Computed values

hybrid DFT (HSE06) run on Ti6PdBi (space group Pm-3), neutral Ti vacancy, 32-atom cell, from the pure elements (remark: doubtful: it includes the strain energy of another functional's geometry) finished: E_form = 2.28 eV